DFT results

Si2N2O (amorphous), reaction Si-N + CH3OH → Si-OCH3 + H-N of one molecule with one Si-N bond, single representative site, d(Si–N) = 1.69 Å, attacked Si coordination: 1 O + 3 N, leaving N coordination: 3 Si, ∠Si–N–Si = 90° and 156° to the breaking bond / transition-state theory on r²SCAN+rVV10 (remark: not checked against measurements; a learned potential made the glass; other bonds change too; the attacked bond doesn't fully break; no tunnelling or back reaction) / log₁₀ of the pseudo-first-order rate constant per bond in s⁻¹, in equilibrium with gas at 1 bar and 400 °C: -21.7 / log₁₀ of the pseudo-first-order rate constant per bond in s⁻¹, in equilibrium with gas at 1 bar and 900 °C: -11.2